Simulation summary

low-cristobalite SiO2 (101) facet terminated by single silanols at 4.9/nm², O atom (in C4H10O2Sb; bonded to C and Sb) of the adsorbed product of the step O-H* + Sb(OEt)3 → O-Sb(OEt)2* + EtOH, coverage 0.61 per nm² by HSE06 ΔSCF on r2SCAN+rVV10 geometries (remark: its lab check passed, but had no case like this; the product may have lower forms; less sure, as electrons probably drifted into a level that the hole pulls down) → EB(O 1s) (adsorbate-free surface E_vac = 0, calibrated to one experimental line) 536.81 eV, O 1s chemical shift referenced to the substrate's own O 1s line -1.14 eV
hydroxylated ZnO(10-10) surface of wurtzite with 3.0 terminal OH, 3.0 bridging OH and 3.0 H2O molecules per nm², surface O atom (bonded to 3 Zn, and to Zr of the adsorbate; 1.4 Å below the adsorbate-free surface's top heavy atom) beside the adsorbed product of the step O-H* + ZrCl4 → O-ZrCl3* + HCl, coverage 0.75 per nm² by PBEsol ΔSCF on r2SCAN+rVV10 geometries (remark: its lab check passed, but had no case like this; the product may have lower forms) → EB(O 1s) (adsorbate-free surface E_vac = 0, calibrated to one experimental line) 535.32 eV, O 1s chemical shift referenced to the substrate's own O 1s line 0.28 eV
bare α-Al2O3(0001), surface O atom (bonded to 3 Al, and to Ta of the adsorbate; 0.2 Å above the adsorbate-free surface's top heavy atom) beside intact adsorbed Ta(NtBu)(NEt2)3, coverage 0.73 per nm² by HSE06 ΔSCF on r2SCAN+rVV10 geometries (remark: its lab check passed, but had no case like this; partly dissociated, with a bond stretched by over 18%) → EB(O 1s) (adsorbate-free surface E_vac = 0, calibrated to one experimental line) 535.68 eV, O 1s chemical shift referenced to the substrate's own O 1s line 0.44 eV
TiN(111)/monoclinic HfO2(001)/TiN(111) capacitor, O atom (bonded to 3 Hf at 2.02 to 2.20 Å; 2.4 Å from the defect's centre; 3.2 Å into the monoclinic HfO2(001) from the electrode's outer plane) at an O vacancy (0.9 Å outside the electrode's outer plane) in a stack by LAK ΔSCF on r2SCAN geometries (remark: atoms' shifts narrowly missed their lab check; one small model of the interface; the oxide's binding energies are probably too high) → O 1s BE (vs. EF, calibrated to one measured line) 531.16 eV
hydroxylated monoclinic HfO2(-111), with 2.3 terminal OH and 2.3 bridging OH per nm², O atom (in C4H11O3Si; bonded to C and Si, and to Hf of the surface; one of 2 alike) of the adsorbed product of the step O-Si(OEt)3* + H2O → O-Si(OH)(OEt)2* + EtOH (earlier: Si(OEt)4 binds at O-H and loses OEt as EtOH), coverage 0.76 per nm² by r2SCAN ΔSCF on r2SCAN+rVV10 geometries (remark: its lab check passed, but had no case like this; the product may have lower forms) → EB(O 1s) (adsorbate-free surface E_vac = 0, calibrated to one experimental line) 537.25 eV, O 1s chemical shift referenced to the substrate's own O 1s line 2.05 eV, initial-state part of BE(O 1s) − BE(substrate O 1s) 1.03 eV, final-state (screening) contribution to the O 1s binding energy shift from the substrate line 1.02 eV
hydroxylated (001) surface of monoclinic ZrO2 with 7.5 bridging OH groups per nm², surface O atom (bonded to H and 2 Zr, and to Zr of the adsorbate; level with the adsorbate-free surface's top heavy atom) beside the adsorbed product of the step O-H* + Zr(NMe2)4 → O-Zr(NMe2)3* + HNMe2, coverage 0.93 per nm² by HSE06 ΔSCF on r2SCAN+rVV10 geometries (remark: its lab check passed, but had no case like this; the product may have lower forms) → EB(O 1s) (adsorbate-free surface E_vac = 0, calibrated to one experimental line) 536.92 eV, O 1s chemical shift referenced to the substrate's own O 1s line 1.87 eV
TiN(111), with a full layer of O in the places of the next N, and H on one O in three, surface O atom (bonded to 3 Ti; level with the adsorbate-free surface's top heavy atom) beside intact adsorbed TaCl5, coverage 1.08 per nm² by r2SCAN ΔSCF on r2SCAN+rVV10 geometries (remark: its lab check passed, but had no case like this; an idealized termination; a bond of the surface opens) → O 1s binding energy (referenced to the Fermi level, calibrated to one measured line) 530.55 eV
Pt(111) (clean surface), O atom (in CO; bonded to C) of the adsorbed product of the step W(CO)6 → W(CO)5* + CO*, coverage 0.94 per nm² by RPBE ΔSCF on r2SCAN+rVV10 geometries (remark: its lab check passed, but had no case like this; the program warned about the relaxation's electronic state; the product may have lower forms) → O 1s binding energy (referenced to the Fermi level, calibrated to one measured line) 530.34 eV
unpassivated Si(111) surface in the 2×2 adatom–rest-atom structure, O atom (in C5H7O2; bonded to C, and to Si of the surface; one of 2 alike) of reacted acetylacetone (enol) (split into C5H7O2 (on Si) and H (on Si)), coverage 0.65 per nm² by HSE06 ΔSCF on r2SCAN+rVV10 geometries (remark: the real surface's full reconstruction is left out; other products may be lower; less sure, as electrons probably drifted into a level that the hole pulls down) → EB(O 1s) (adsorbate-free surface E_vac = 0, calibrated to one experimental line) 537.72 eV
sandwich of non-crystalline Al2O3 between TiN(001) slabs (oxygen content raised by 5.2 atoms per nm²), O atom (bonded to 1 Ti at 1.85 Å and 2 Al at 1.98 to 2.00 Å; bonded to the added Ti; 3.9 Å into the amorphous Al2O3 from the electrode's outer plane) at Ti on Al's site (2.2 Å into the amorphous Al2O3 from the electrode's outer plane) in a stack by r2SCAN ΔSCF (remark: atoms' shifts narrowly missed their lab check; one small model of the interface; the stack has a lower, rebuilt form; the oxide's binding energies are probably too high) → O 1s BE (vs. EF, calibrated to one measured line) 530.24 eV
Ru(0001) (clean surface), O atom (bonded to C, and to Ru of the surface) of intact adsorbed Ru(acac)3, coverage 0.63 per nm² by PBEsol ΔSCF on r2SCAN+rVV10 geometries (remark: its lab check passed, but had no case like this; partly dissociated, with a bond stretched by over 18%) → O 1s binding energy (referenced to the Fermi level, calibrated to one measured line) 530.75 eV
GaN(0001) with 0.75 ML OH and 0.25 ML H2O together capping every top Ga atom, surface O atom (bonded to H and Ga; accepting an H bond from N, donating an H bond to O; level with the adsorbate-free surface's top heavy atom) beside reacted SiMe3(NMe2) (turned into C5H16NSi (with H from the slab, with no bond to the surface)), coverage 0.95 per nm² by HSE06 ΔSCF on r2SCAN+rVV10 geometries (remark: its lab check passed, but had no case like this; the slab has an unscreened polarization field; the surface is metastable, as it has a lower form; the slab's own field lowers the top's lines by roughly 0.2 eV against the substrate's; other products may be lower) → EB(O 1s) (adsorbate-free surface E_vac = 0, calibrated to one experimental line) 535.97 eV
a-Ta2O5 (4.7 OH/nm²), O atom (in C8H20N2OTa; bonded to H and Ta) of the adsorbed product of the step O-Ta(NtBu)(NEt2)2* + H2O → O-Ta(NtBu)(NEt2)(OH)* + HNEt2 (earlier: Ta(NtBu)(NEt2)3 binds at O-H and loses NEt2 as HNEt2), coverage 0.79 per nm² by r2SCAN ΔSCF on r2SCAN+rVV10 geometries (remark: its lab check passed, but had no case like this; one small patch, and a learned potential made the glass; the surface is metastable, as it has a lower form; the product may have lower forms) → EB(O 1s) (adsorbate-free surface E_vac = 0, calibrated to one experimental line) 536.95 eV, O 1s chemical shift referenced to the substrate's own O 1s line 1.72 eV, initial-state part of BE(O 1s) − BE(substrate O 1s) 0.28 eV, final-state (screening) contribution to the O 1s binding energy shift from the substrate line 1.44 eV
hydroxylated anatase TiO2(001), with 4.7 terminal OH per nm², surface O atom (bonded to 2 Ti, and to Si of the adsorbate; 0.9 Å below the adsorbate-free surface's top heavy atom) beside intact adsorbed Si(nPr)(OMe)3, coverage 0.78 per nm² by HSE06 ΔSCF on r2SCAN+rVV10 geometries (remark: its lab check passed, but had no case like this; the real surface's full reconstruction is left out) → EB(O 1s) (adsorbate-free surface E_vac = 0, calibrated to one experimental line) 536.52 eV, O 1s chemical shift referenced to the substrate's own O 1s line 0.76 eV
β-Si3N4(0001) termination carrying 6.0 OH + 6.0 NH per nm², surface O atom (bonded to Si, and to Zr of the adsorbate; accepting 2 H bonds from N; 0.2 Å above the adsorbate-free surface's top heavy atom) beside reacted ZrCp(NMe2)3 (turned into C11H24N3Zr (with H from the slab, on O)), coverage 0.67 per nm² by HSE06 ΔSCF on r2SCAN+rVV10 geometries (remark: its lab check passed, but had no case like this; the surface is metastable, as it has a lower form; other products may be lower) → EB(O 1s) (adsorbate-free surface E_vac = 0, calibrated to one experimental line) 535.66 eV
bare θ-TaN(0001), ending in Ta, O atom (bonded to 3 Ta of the surface) of reacted HCOOH (split into CH2O (on Ta) and O (on Ta)), coverage 1.12 per nm² by r2SCAN ΔSCF on r2SCAN+rVV10 geometries (remark: its lab check passed, but had no case like this; the surface is metastable, as it has a lower form; other products may be lower) → O 1s binding energy (referenced to the Fermi level, calibrated to one measured line) 530.42 eV
Ta(110) (clean surface), O atom (in C5MoO5; bonded to C, and to 3 Ta of the surface; one of 3 alike) of the adsorbed product of the step Mo(CO)6 → Mo(CO)5* + CO*, coverage 0.81 per nm² by r2SCAN ΔSCF on r2SCAN+rVV10 geometries (remark: its lab check passed, but had no case like this; the product may have lower forms) → O 1s binding energy (referenced to the Fermi level, calibrated to one measured line) 532.09 eV
Pt(111)/a-Al2O3/Pt(111), O atom (bonded to 3 Al at 1.83 to 1.91 Å; 4.1 Å into the amorphous Al2O3 from the electrode's outer plane) in a stack by r2SCAN ΔSCF (remark: atoms' shifts narrowly missed their lab check; one small model of the interface; the oxide's binding energies are probably too high) → O 1s BE (vs. EF, calibrated to one measured line) 529.90 eV
clean (110)-oriented In0.5Ga0.5As surface, O atom (bonded to H and C; donating an H bond to O) of intact adsorbed hexafluoroacetylacetone (enol), coverage 0.69 per nm² by HSE06 ΔSCF on r2SCAN+rVV10 geometries (remark: its lab check passed, but had no case like this; the alloy is an ordered stand-in) → EB(O 1s) (adsorbate-free surface E_vac = 0, calibrated to one experimental line) 537.28 eV
hydroxylated bixbyite Y2O3(111), with 3.1 bridging OH per nm², surface O atom (bonded to 3 Y, and to Mo of the adsorbate; 0.8 Å below the adsorbate-free surface's top heavy atom) beside reacted MoO2Cl2 (split into ClMoO2 (on O and Y) and Cl (on Y)), coverage 0.52 per nm² by HSE06 ΔSCF on r2SCAN+rVV10 geometries (remark: its lab check passed, but had no case like this; other products may be lower) → EB(O 1s) (adsorbate-free surface E_vac = 0, calibrated to one experimental line) 534.10 eV, O 1s chemical shift referenced to the substrate's own O 1s line 1.29 eV
orthorhombic Hf0.5Zr0.5O2 between W(001) electrodes, O atom (bonded to 2 W at 2.05 to 2.18 Å and 2 Hf at 2.14 to 2.21 Å; 3.9 Å from the defect's centre; 1.6 Å into the orthorhombic Hf0.5Zr0.5O2 from the electrode's outer plane that the polarization points towards) at F on O's site (2.1 Å into the orthorhombic Hf0.5Zr0.5O2 from the electrode's outer plane that the polarization points towards) in a stack by LAK ΔSCF on r2SCAN geometries (remark: atoms' shifts narrowly missed their lab check; one small model of the interface; the oxide's binding energies are probably too high) → O 1s BE (vs. EF, calibrated to one measured line) 531.02 eV
clean (110)-oriented InP surface, O atom (bonded to H and C, and to In of the surface) of intact adsorbed iPrOH, coverage 0.68 per nm² by r2SCAN ΔSCF on r2SCAN+rVV10 geometries (remark: its lab check passed, but had no case like this) → EB(O 1s) (adsorbate-free surface E_vac = 0, calibrated to one experimental line) 537.84 eV
pristine hexagonal La2O3(0001), surface O atom (bonded to 4 La; 0.8 Å below the adsorbate-free surface's top heavy atom) beside reacted HF (split into F (on La) and H (on O)), coverage 0.83 per nm² by r2SCAN ΔSCF on r2SCAN+rVV10 geometries (remark: its lab check passed, but had no case like this; other products may be lower; a little less sure, as it converged slowly) → EB(O 1s) (adsorbate-free surface E_vac = 0, calibrated to one experimental line) 533.11 eV
AlN(10-10), with one OH on each top Al and one H on each top N, surface O atom (bonded to W of the adsorbate; accepting an H bond from O; 1.6 Å above the adsorbate-free surface's top heavy atom) beside reacted WF6 (turned into F6OW (with O from the slab, on Al)), coverage 1.08 per nm² by r2SCAN ΔSCF on r2SCAN+rVV10 geometries (remark: its lab check passed, but had no case like this; the surface is metastable, as it has a lower form; other products may be lower) → EB(O 1s) (adsorbate-free surface E_vac = 0, calibrated to one experimental line) 536.70 eV